Relaxed structures from a DFT study of Te on As's site next to interstitial H in GaAs (F-43m)

They can include metastable forms and reference structures, such as a clean host or a free molecule. Learned potentials proposed many of the starting structures, and made any amorphous part.

A periodic cell (As127Ga128HTe, charge +2), relaxed in HSE06:
257
Lattice="-11.367 11.367 11.367 11.367 -11.367 11.367 11.367 11.367 -11.367" pbc="T T T"
Ga 11.364 11.362 -11.347
Ga 11.363 8.523 -8.521
Ga 8.523 11.364 -8.522
As 7.114 7.115 -7.107
As 12.786 7.106 -7.105
As 9.948 9.948 -7.105
As 7.105 12.786 -7.106
Ga 5.709 5.709 -5.673
Ga 11.367 5.686 -5.684
Ga 17.028 5.702 -5.692
Ga 8.531 8.532 -5.682
Ga 5.684 11.369 -5.685
As 7.115 4.269 -4.26
As 18.438 4.292 -4.252
As 4.269 7.114 -4.261
As 9.947 7.107 -4.265
As 7.105 9.948 -4.266
Ga 14.209 5.675 -2.852
Ga 8.523 11.369 -2.851
Ga 5.676 14.208 -2.854
Ga 11.37 2.843 -2.841
Ga 17.035 2.839 -2.84
Ga 5.721 2.861 -2.811
Ga 2.86 5.722 -2.809
Ga 8.534 5.69 -2.838
Ga 5.69 8.534 -2.839
Ga 11.37 8.525 -2.85
Ga 2.842 17.029 -2.838
As 1.424 1.421 -1.4
As 7.122 1.421 -1.407
As 12.787 1.422 -1.421
As 18.452 1.426 -1.405
As 4.269 4.269 -1.413
As 9.948 4.263 -1.421
As 15.625 4.262 -1.421
As 1.417 7.119 -1.409
As 7.106 7.106 -1.421
As 12.784 7.092 -1.436
As 4.253 9.946 -1.429
As 9.942 9.944 -1.43
As 7.09 12.784 -1.437
As 4.264 15.622 -1.418
As 1.432 18.44 -1.39
Ga 5.713 0.01 0.031
Ga 11.367 0.004 0
Ga 17.036 -0.005 0.011
Ga 8.537 2.847 0.01
Ga 14.208 2.838 -0.002
Ga 19.893 2.837 0.006
Ga 2.854 2.855 0.016
Ga 0.005 5.687 0.006
Ga 5.691 5.691 0.009
Ga 11.372 5.677 -0.004
Ga 2.842 8.536 0.008
Ga 8.527 8.526 -0.006
Ga 14.227 8.492 -0.039
Ga 0.001 11.367 -0.003
Ga 5.661 11.375 -0.019
Ga 2.835 14.207 -0.002
Ga 8.492 14.225 -0.037
Ga -0.008 17.028 0.022
Ga 2.842 19.888 0.021
As 1.421 -1.422 1.428
As 7.119 -1.421 1.436
As 12.787 -1.416 1.42
As 18.467 -1.42 1.424
As -1.422 1.42 1.426
As 4.267 1.423 1.427
As 9.951 1.422 1.425
As 15.624 1.421 1.424
As 1.42 4.264 1.425
As 7.107 4.263 1.423
As 12.787 4.259 1.419
As -1.419 7.104 1.42
As 4.258 7.104 1.421
As 9.943 7.099 1.418
As 1.418 9.95 1.422
As 7.071 9.935 1.391
As 12.779 9.917 1.367
As -1.418 12.788 1.419
As 4.254 12.787 1.417
As 9.908 12.78 1.377
As 1.421 15.62 1.43
As 7.096 15.635 1.415
As -1.422 18.47 1.423
Ga 5.676 -2.83 2.842
Ga 11.362 -2.828 2.836
Ga 17.048 -2.839 2.846
Ga 2.842 0.005 2.846
Ga 14.206 0.001 2.844
Ga 0.003 2.84 2.844
Ga 5.686 2.845 2.847
Ga 11.37 2.839 2.843
Ga 17.053 2.836 2.838
Ga -2.83 5.673 2.836
Ga 2.841 5.685 2.845
Ga 8.526 5.677 2.846
Ga 14.221 5.667 2.828
Ga 0.003 8.524 2.84
Ga 5.668 8.523 2.844
Ga 11.403 8.492 2.813
Ga -2.829 11.36 2.835
Ga 2.834 11.369 2.841
Ga 8.447 11.386 2.789
Ga -0.002 14.204 2.846
Ga 5.661 14.223 2.827
Ga -2.841 17.05 2.846
Ga 2.835 17.052 2.843
Ga 8.533 0.006 2.85
As 9.842 9.866 4.174
As 7.09 -4.246 4.266
As 12.789 -4.244 4.261
As 4.259 -1.416 4.264
As 9.949 -1.418 4.267
As 15.63 -1.417 4.262
As 1.42 1.42 4.263
As 7.105 1.422 4.264
As 12.787 1.42 4.263
As -1.416 4.258 4.262
As 4.257 4.259 4.262
As 9.945 4.258 4.263
As 15.634 4.256 4.26
As -4.245 7.09 4.262
As 1.42 7.104 4.261
As 7.085 7.088 4.257
As 12.791 7.083 4.262
As -1.416 9.945 4.261
As 4.252 9.944 4.26
As -4.243 12.788 4.262
As 1.419 12.787 4.263
As 7.075 12.794 4.256
As -1.418 15.631 4.262
As 4.254 15.633 4.263
Ga 10.869 11.564 5.486
Ga 14.296 8.424 5.646
Ga 11.365 -5.647 5.674
Ga 2.837 -2.838 5.679
Ga 8.523 -2.833 5.681
Ga 14.215 -2.829 5.689
Ga 0.002 -0.001 5.681
Ga 5.684 0.002 5.681
Ga 11.369 0.003 5.684
Ga -2.834 2.833 5.678
Ga 2.839 2.839 5.682
Ga 8.523 2.838 5.686
Ga 14.209 2.837 5.678
Ga -5.654 5.652 5.673
Ga 0 5.683 5.679
Ga 5.669 5.672 5.688
Ga 11.364 5.663 5.688
Ga -2.832 8.522 5.678
Ga 2.834 8.523 5.685
Ga 8.465 8.489 5.714
Ga -5.644 11.369 5.681
Ga 0.001 11.368 5.682
Ga 5.656 11.368 5.682
Ga -2.829 14.215 5.69
Ga 2.834 14.209 5.681
Ga 8.447 14.261 5.665
As 12.779 -7.051 7.133
As 4.253 -4.255 7.104
As 9.942 -4.254 7.106
As 1.42 -1.42 7.1
As 7.105 -1.418 7.102
As 12.786 -1.417 7.103
As -1.418 1.417 7.101
As 4.263 1.421 7.101
As 9.948 1.421 7.102
As 15.626 1.419 7.099
As -4.248 4.247 7.104
As 1.42 4.263 7.099
As 7.1 4.259 7.103
As 12.788 4.255 7.105
As -7.058 7.059 7.121
As -1.418 7.105 7.101
As 4.255 7.101 7.103
As 9.935 7.09 7.1
As -4.25 9.943 7.107
As 1.42 9.95 7.1
As 7.074 9.943 7.107
As -7.057 12.779 7.134
As -1.416 12.789 7.105
As 4.252 12.79 7.106
As 1.418 15.628 7.1
As 9.842 12.876 7.184
Ga 8.527 -5.678 8.524
Ga 5.69 -2.845 8.516
Ga 11.37 -2.834 8.525
Ga 2.848 -0.006 8.512
Ga 8.531 -0.002 8.518
Ga 14.204 0.004 8.521
Ga -0.005 2.847 8.511
Ga 5.681 2.837 8.522
Ga 11.363 2.837 8.527
Ga -2.84 5.686 8.515
Ga 2.835 5.681 8.522
Ga 8.511 5.67 8.534
Ga -5.66 8.521 8.529
Ga -0.003 8.535 8.515
Ga 5.662 8.513 8.537
Ga -2.832 11.372 8.528
Ga 2.834 11.365 8.527
Ga 11.403 -8.497 8.558
Ga 11.309 8.444 8.606
Ga 8.465 11.336 8.561
Ga -8.438 11.405 8.626
As 7.106 -4.263 9.944
As 4.269 -1.423 9.936
As 9.947 -1.419 9.943
As 1.422 1.422 9.927
As 7.114 1.423 9.935
As 12.786 1.421 9.944
As -1.422 4.266 9.936
As 4.262 4.263 9.943
As 9.945 4.26 9.947
As -4.253 7.1 9.95
As 1.423 7.12 9.93
As 7.098 7.101 9.949
As -1.418 9.949 9.945
As 4.255 9.947 9.949
As 9.943 -7.102 9.951
As -7.058 9.929 9.991
As 9.935 9.95 9.96
Ga -0.002 0.009 11.33
Ga 5.709 -0.011 11.341
Ga 2.836 2.836 11.342
Ga -0.013 5.718 11.332
Ga 5.691 -5.693 11.359
Ga 8.534 -2.846 11.36
Ga 8.526 2.838 11.367
Ga -5.691 5.689 11.361
Ga 5.678 5.679 11.371
Ga -2.84 8.535 11.364
Ga 2.835 8.528 11.369
Ga 8.511 8.516 11.38
As 1.435 4.307 12.743
As 7.107 -7.107 12.787
As 4.269 -4.27 12.781
As 7.115 -1.424 12.781
As 4.293 1.433 12.759
As 7.106 4.263 12.787
As -7.103 7.101 12.795
As -1.422 7.114 12.784
As 4.262 7.107 12.787
Ga -0.154 3.009 14.041
Ga 2.984 -0.158 14.056
Ga 5.72 -2.873 14.189
Ga 5.708 2.835 14.215
Ga -2.875 5.72 14.192
Ga 2.836 5.708 14.214
As 4.31 -1.451 15.638
Te 1.434 1.46 15.59
As -1.459 4.306 15.637
As 4.293 4.291 15.617
Ga 2.985 2.994 17.209
H 0.845 -0.718 17.767
As 1.65 -1.645 18.695

A periodic cell (As127Ga128HTe), relaxed in HSE06:
257
Lattice="-11.367 11.367 11.367 11.367 -11.367 11.367 11.367 11.367 -11.367" pbc="T T T"
As 12.785 9.945 -9.946
Ga 11.366 8.524 -8.526
Ga 8.524 11.367 -8.526
As 12.794 7.107 -7.11
As 9.946 9.947 -7.105
Ga 8.522 8.522 -5.694
As 9.961 7.101 -4.286
As 7.101 9.961 -4.286
Ga 8.585 5.598 -2.927
Ga 11.386 8.515 -2.857
Ga 5.597 8.586 -2.927
Ga 8.514 11.387 -2.857
Ga 17.049 2.843 -2.84
Ga 14.21 5.684 -2.841
Ga 5.683 14.211 -2.841
Ga 2.843 17.05 -2.84
As 9.997 9.998 -1.501
As 12.794 1.416 -1.418
As 18.47 1.421 -1.421
As 4.234 4.235 -1.434
As 9.961 4.239 -1.424
As 15.63 4.263 -1.42
As 12.797 7.107 -1.418
As 4.238 9.962 -1.424
As 7.107 12.798 -1.418
As 4.262 15.63 -1.42
As 1.421 18.471 -1.42
Te 7.184 7.185 -1.34
Ga 11.366 -0.001 -0.001
Ga 17.052 -0.001 -0.001
Ga 2.823 2.823 0.005
Ga 8.521 2.831 -0.003
Ga 14.216 2.838 0.002
Ga 19.89 2.841 0.001
Ga 11.386 5.668 -0.01
Ga 2.83 8.522 -0.003
Ga -0.001 11.367 -0.001
Ga 5.667 11.387 -0.01
Ga 2.837 14.216 0.002
Ga 2.84 19.891 0.001
Ga 5.598 5.598 0.06
Ga 9.053 9.054 0.529
As 7.105 -1.422 1.421
As 12.785 -1.421 1.419
As 18.472 -1.421 1.42
As 4.257 1.415 1.423
As 9.946 1.42 1.422
As 15.634 1.418 1.421
As 21.311 1.419 1.421
As 7.101 4.239 1.436
As 1.414 4.258 1.423
As 12.798 4.255 1.423
As -1.423 7.106 1.421
As 4.238 7.101 1.436
As 1.42 9.947 1.422
As 4.254 12.799 1.423
As 1.417 15.634 1.421
As -1.422 18.473 1.42
As 9.997 7.024 1.473
As 7.023 9.998 1.473
H 9.987 9.988 1.464
Ga 5.685 -2.843 2.841
Ga 2.837 -0.004 2.844
Ga 8.524 -0.001 2.841
Ga 14.204 0.002 2.837
Ga -0.005 2.838 2.844
Ga 11.366 2.844 2.842
Ga 17.051 2.844 2.839
Ga -0.001 8.524 2.841
Ga 2.843 11.367 2.842
Ga 0.002 14.205 2.837
Ga 2.844 17.052 2.839
Ga 5.675 2.825 2.855
Ga 2.824 5.676 2.855
Ga 8.514 5.668 2.862
Ga 14.21 5.686 2.851
Ga 5.667 8.515 2.862
Ga 11.382 8.517 2.858
Ga 8.516 11.383 2.858
Ga 5.685 14.211 2.851
As 7.103 -4.262 4.263
As 4.267 -1.421 4.259
As 9.944 -1.421 4.261
As 15.624 -1.419 4.256
As 1.42 1.42 4.264
As 7.107 1.415 4.269
As 12.787 1.422 4.262
As 18.474 1.427 4.257
As -1.421 4.267 4.26
As 4.261 4.261 4.266
As 9.947 4.255 4.274
As 15.633 4.261 4.263
As -4.263 7.104 4.263
As 1.415 7.107 4.269
As 7.107 7.107 4.272
As 12.813 7.105 4.288
As -1.422 9.944 4.261
As 4.255 9.948 4.274
As 9.946 9.946 4.278
As 1.421 12.787 4.262
As 7.104 12.813 4.288
As -1.42 15.625 4.256
As 4.26 15.633 4.263
Ga 5.682 -5.682 5.685
Ga 11.362 -5.682 5.683
Ga 2.849 -2.839 5.68
Ga 8.524 -2.841 5.683
Ga 14.19 -2.837 5.665
Ga -0.001 0 5.686
Ga 5.684 -0.003 5.686
Ga 11.362 0.002 5.68
Ga 17.042 0.013 5.666
Ga -2.84 2.849 5.68
Ga 2.84 2.841 5.687
Ga 8.527 2.838 5.691
Ga 14.207 2.845 5.683
Ga -5.683 5.683 5.685
Ga -0.003 5.685 5.686
Ga 5.683 5.684 5.686
Ga 11.375 5.686 5.686
Ga -2.842 8.524 5.683
Ga 2.837 8.527 5.691
Ga 8.533 8.533 5.696
Ga -5.682 11.363 5.683
Ga 0.002 11.363 5.68
Ga 5.685 11.376 5.686
Ga 11.363 11.364 5.69
Ga -2.838 14.19 5.665
Ga 2.844 14.208 5.683
Ga 0.012 17.043 5.666
As 7.102 -7.093 7.116
As 4.263 -4.261 7.105
As 9.943 -4.261 7.105
As 15.601 -4.276 7.076
As 1.431 -1.419 7.097
As 7.105 -1.422 7.105
As 12.781 -1.419 7.1
As -1.42 1.432 7.097
As 4.266 1.421 7.102
As 9.946 1.418 7.109
As 15.628 1.424 7.103
As -4.262 4.263 7.105
As 1.421 4.266 7.102
As 7.105 4.263 7.105
As 12.788 4.261 7.108
As -7.093 7.102 7.116
As -1.423 7.106 7.105
As 4.262 7.105 7.105
As 9.948 7.1 7.107
As -4.262 9.944 7.105
As 1.417 9.946 7.109
As 7.1 9.949 7.107
As -1.42 12.781 7.1
As 4.26 12.788 7.108
As -4.276 15.602 7.076
As 1.423 15.628 7.103
Ga 11.362 -8.526 8.527
Ga 8.523 -5.676 8.532
Ga 14.191 -5.685 8.524
Ga 5.683 -2.84 8.525
Ga 11.361 -2.839 8.522
Ga 2.843 0.009 8.528
Ga 8.524 -0.001 8.527
Ga 14.191 0.013 8.517
Ga 0.008 2.844 8.528
Ga 5.684 2.843 8.525
Ga 11.364 2.844 8.527
Ga -2.841 5.684 8.525
Ga 2.843 5.685 8.525
Ga 8.526 5.684 8.526
Ga -5.677 8.523 8.532
Ga -0.002 8.524 8.527
Ga 5.683 8.527 8.526
Ga 11.368 8.525 8.524
Ga -8.526 11.363 8.527
Ga -2.839 11.362 8.522
Ga 2.844 11.364 8.527
Ga 8.524 11.369 8.524
Ga -5.686 14.192 8.524
Ga 0.012 14.192 8.517
As 9.943 -7.104 9.947
As 7.102 -4.259 9.95
As 12.779 -4.264 9.945
As 4.265 -1.418 9.942
As 9.944 -1.421 9.948
As 1.446 1.446 9.946
As 7.104 1.421 9.946
As 12.782 1.427 9.949
As -1.419 4.266 9.942
As 4.274 4.274 9.944
As 9.944 4.264 9.948
As 1.421 7.105 9.946
As 7.108 7.108 9.944
As -7.104 9.944 9.947
As -1.422 9.945 9.948
As 4.263 9.945 9.948
As 9.944 9.945 9.944
As -4.264 12.779 9.945
As -4.259 7.103 9.95
Ga 5.683 -5.683 11.368
Ga 11.361 -5.686 11.37
Ga 2.853 -2.833 11.375
Ga 8.523 -2.84 11.368
Ga 0.015 0.016 11.359
Ga 5.682 0.002 11.366
Ga 8.525 2.841 11.366
Ga -2.834 2.854 11.375
Ga 2.857 2.858 11.363
Ga -5.684 5.684 11.368
Ga 0.001 5.683 11.366
Ga 5.69 5.691 11.365
Ga 11.365 5.686 11.366
Ga -2.841 8.524 11.368
Ga 2.84 8.526 11.366
Ga 8.526 8.527 11.365
Ga -5.687 11.362 11.37
Ga 11.361 11.361 11.367
As 7.105 -7.103 12.786
As 4.265 -4.267 12.79
As 1.436 -1.421 12.788
As 7.101 -1.422 12.786
As -1.421 1.436 12.788
As 4.265 1.425 12.787
As 9.945 1.419 12.786
As -4.267 4.266 12.791
As 1.424 4.265 12.787
As 7.105 4.263 12.786
As -7.104 7.106 12.786
As -1.423 7.102 12.786
As 4.263 7.106 12.786
Ga 8.524 -5.681 14.208
Ga 5.682 -2.842 14.211
Ga 2.847 -0.003 14.206
Ga 8.525 -0.006 14.203
Ga -0.004 2.848 14.206
Ga 5.685 2.841 14.204
Ga -2.843 5.683 14.211
Ga 2.841 5.685 14.204
Ga 8.527 5.681 14.203
Ga -0.006 8.526 14.203
Ga 5.68 8.528 14.203
As 4.265 -1.422 15.634
As 1.416 1.417 15.625
As 7.102 1.412 15.621
As -1.423 4.265 15.634
As 4.258 4.259 15.625
As 1.411 7.103 15.621
As 7.103 7.103 15.621
Ga 2.835 2.836 17.044
Ga 5.681 5.682 17.034
Ga 2.857 -2.846 17.066
Ga -2.846 2.858 17.066
As 1.424 -1.422 18.474
As -1.423 1.425 18.474
As 4.258 1.416 18.467
As 1.415 4.259 18.467
As 1.411 1.412 21.312

A periodic cell (As127Ga128HTe, charge +2), relaxed in DD-r2SCAN (8.6% exact exchange):
257
Lattice="-11.3152 11.3152 11.3152 11.3152 -11.3152 11.3152 11.3152 11.3152 -11.3152" pbc="T T T"
Ga 11.313 11.31 -11.294
Ga 11.311 8.484 -8.481
Ga 8.484 11.312 -8.482
As 7.082 7.083 -7.074
As 12.728 7.073 -7.071
As 9.903 9.903 -7.072
As 7.073 12.728 -7.073
Ga 11.316 5.659 -5.657
Ga 16.951 5.675 -5.665
Ga 8.493 8.493 -5.655
Ga 5.659 11.317 -5.659
Ga 5.686 16.942 -5.667
Ga 5.684 5.684 -5.646
As 7.083 4.249 -4.24
As 18.355 4.271 -4.232
As 4.25 7.082 -4.24
As 9.902 7.074 -4.244
As 7.073 9.903 -4.245
Ga 5.695 2.848 -2.796
Ga 11.318 2.829 -2.827
Ga 16.958 2.826 -2.826
Ga 14.144 5.649 -2.839
Ga 2.847 5.696 -2.795
Ga 8.496 5.664 -2.824
Ga 5.664 8.495 -2.825
Ga 11.318 8.486 -2.836
Ga 8.484 11.317 -2.837
Ga 5.65 14.143 -2.84
Ga 2.83 16.951 -2.824
As 1.416 1.415 -1.393
As 7.09 1.414 -1.399
As 12.729 1.415 -1.414
As 18.369 1.419 -1.397
As 4.25 4.25 -1.406
As 9.903 4.243 -1.413
As 15.554 4.242 -1.413
As 1.411 7.086 -1.401
As 7.074 7.073 -1.414
As 12.726 7.059 -1.429
As 4.234 9.901 -1.421
As 9.897 9.898 -1.422
As 7.058 12.726 -1.43
As 4.245 15.551 -1.411
As 1.426 18.353 -1.38
Ga 5.686 0.009 0.031
Ga 11.316 0.003 0.001
Ga 16.959 -0.005 0.012
Ga 2.841 2.842 0.017
Ga 8.499 2.834 0.011
Ga 14.143 2.825 -0.001
Ga 19.803 2.823 0.007
Ga 0.005 5.661 0.007
Ga 5.665 5.665 0.01
Ga 11.32 5.651 -0.003
Ga 2.829 8.496 0.009
Ga 8.489 8.486 -0.005
Ga 14.162 8.453 -0.038
Ga 0.001 11.315 -0.001
Ga 5.636 11.322 -0.017
Ga 2.822 14.142 -0.001
Ga 8.453 14.16 -0.036
Ga -0.008 16.949 0.024
Ga 2.83 19.797 0.022
As 1.415 -1.416 1.423
As 7.086 -1.415 1.43
As 12.729 -1.411 1.415
As 18.383 -1.414 1.419
As -1.415 1.413 1.42
As 4.247 1.416 1.421
As 9.906 1.415 1.42
As 15.553 1.414 1.419
As 1.414 4.244 1.419
As 7.075 4.244 1.418
As 12.729 4.239 1.413
As -1.412 7.071 1.415
As 4.239 7.071 1.415
As 9.898 7.066 1.412
As 1.411 9.904 1.417
As 7.039 9.889 1.387
As 12.721 9.87 1.362
As -1.412 12.729 1.413
As 4.235 12.729 1.412
As 9.863 12.722 1.371
As 1.415 15.548 1.425
As 7.063 15.563 1.409
As -1.416 18.385 1.418
Ga 5.65 -2.817 2.83
Ga 11.311 -2.816 2.824
Ga 16.971 -2.827 2.834
Ga 2.83 0.004 2.834
Ga 8.494 0.005 2.838
Ga 14.142 0 2.832
Ga 0.004 2.827 2.832
Ga 5.661 2.832 2.835
Ga 11.319 2.826 2.831
Ga 16.976 2.822 2.826
Ga -2.816 5.647 2.824
Ga 14.156 5.641 2.816
Ga 2.828 5.659 2.833
Ga 8.487 5.651 2.834
Ga 0.003 8.485 2.828
Ga 5.643 8.484 2.832
Ga 11.35 8.454 2.801
Ga -2.816 11.308 2.823
Ga 2.822 11.317 2.829
Ga 8.41 11.333 2.778
Ga -0.001 14.138 2.835
Ga 5.635 14.157 2.816
Ga -2.828 16.971 2.834
Ga 2.822 16.973 2.831
As 7.058 -4.227 4.247
As 12.731 -4.225 4.243
As 4.24 -1.409 4.245
As 9.904 -1.412 4.248
As 15.559 -1.411 4.244
As 1.414 1.414 4.244
As 7.073 1.415 4.245
As 12.729 1.414 4.244
As -1.409 4.238 4.243
As 4.238 4.239 4.243
As 9.9 4.238 4.245
As 15.563 4.237 4.242
As -4.226 7.057 4.244
As 1.413 7.071 4.243
As 7.053 7.055 4.239
As 12.731 7.051 4.243
As 9.799 9.822 4.159
As -1.41 9.899 4.243
As 4.233 9.899 4.242
As -4.223 12.73 4.243
As 1.413 12.728 4.245
As 7.043 12.735 4.238
As -1.412 15.56 4.244
As 4.235 15.561 4.244
Ga 10.826 11.503 5.47
Ga 11.313 -5.622 5.649
Ga 14.229 8.387 5.619
Ga 8.41 14.195 5.64
Ga 2.825 -2.825 5.654
Ga 8.484 -2.821 5.656
Ga 14.15 -2.817 5.664
Ga 0.002 -0.001 5.656
Ga 5.659 0.001 5.656
Ga 11.317 0.002 5.659
Ga -2.821 2.82 5.653
Ga 2.826 2.826 5.657
Ga 8.485 2.825 5.661
Ga 14.145 2.824 5.653
Ga 5.644 5.646 5.663
Ga 11.313 5.637 5.663
Ga 0.001 5.657 5.655
Ga -2.819 8.483 5.653
Ga 2.822 8.484 5.66
Ga 8.428 8.45 5.688
Ga -5.618 11.317 5.656
Ga 0.001 11.316 5.657
Ga 5.631 11.315 5.658
Ga 2.822 14.144 5.656
Ga -2.816 14.15 5.665
As 12.721 -7.019 7.102
As 4.234 -4.236 7.072
As 9.897 -4.235 7.075
As 1.413 -1.414 7.069
As 7.073 -1.412 7.07
As 12.729 -1.411 7.072
As -1.411 1.41 7.069
As 4.244 1.414 7.069
As 9.903 1.414 7.07
As 15.555 1.413 7.067
As -4.229 4.228 7.072
As 1.414 4.243 7.068
As 7.068 4.239 7.072
As 12.73 4.235 7.074
As -7.028 7.028 7.089
As -1.411 7.072 7.07
As 4.236 7.068 7.072
As 9.891 7.058 7.069
As -4.231 9.897 7.076
As 1.413 9.904 7.069
As 7.042 9.897 7.076
As -7.024 12.721 7.103
As -1.41 12.73 7.074
As 4.233 12.731 7.074
As 1.411 15.556 7.069
As 9.799 12.814 7.151
Ga 11.35 -8.459 8.519
Ga 8.489 -5.652 8.487
Ga 5.664 -2.833 8.478
Ga 11.318 -2.822 8.487
Ga 2.835 -0.006 8.474
Ga 8.493 -0.002 8.48
Ga 14.14 0.003 8.483
Ga -0.005 2.834 8.474
Ga 5.655 2.824 8.484
Ga 11.311 2.823 8.489
Ga 8.473 5.644 8.496
Ga -2.828 5.66 8.477
Ga 2.823 5.655 8.484
Ga -5.635 8.482 8.491
Ga -0.003 8.495 8.477
Ga 5.637 8.474 8.499
Ga -2.819 11.32 8.49
Ga 2.822 11.313 8.489
Ga 8.428 11.285 8.523
Ga 11.259 8.403 8.57
Ga -8.402 11.354 8.586
As 9.898 -7.07 9.907
As 7.074 -4.244 9.9
As 4.25 -1.417 9.891
As 9.902 -1.413 9.899
As 1.416 1.415 9.883
As 7.082 1.416 9.89
As 12.728 1.414 9.9
As -1.415 4.247 9.892
As 4.243 4.243 9.899
As 9.899 4.24 9.903
As -4.234 7.068 9.905
As 1.417 7.087 9.886
As 7.066 7.068 9.905
As -7.028 9.884 9.945
As -1.411 9.903 9.901
As 4.236 9.901 9.905
As 9.891 9.904 9.915
Ga 5.665 -5.667 11.308
Ga 8.496 -2.834 11.309
Ga -0.002 0.009 11.28
Ga 5.684 -0.012 11.289
Ga 2.823 2.823 11.292
Ga 8.488 2.824 11.317
Ga -5.665 5.663 11.31
Ga -0.012 5.692 11.281
Ga 5.653 5.653 11.32
Ga -2.828 8.495 11.313
Ga 2.823 8.489 11.318
Ga 8.473 8.477 11.329
As 7.075 -7.075 12.729
As 4.25 -4.252 12.723
As 7.083 -1.418 12.724
As 4.275 1.426 12.701
As 7.074 4.243 12.73
As 1.428 4.287 12.686
As -7.07 7.069 12.737
As -1.415 7.081 12.726
As 4.244 7.074 12.73
Ga 2.973 -0.159 13.991
Ga -0.154 2.995 13.978
Ga 5.695 -2.861 14.125
Ga -2.862 5.694 14.128
Ga 5.682 2.822 14.151
Ga 2.823 5.681 14.15
Te 1.43 1.451 15.522
As 4.275 4.272 15.547
As 4.291 -1.445 15.567
As -1.452 4.286 15.567
Ga 2.973 2.982 17.132
H 0.812 -0.725 17.698
As 1.642 -1.64 18.613
